Calculated properties

WC gives the (100) surface of BaSrSi4 (space group I-4m2) (6.7 Å film) a work function of 2.8 eV.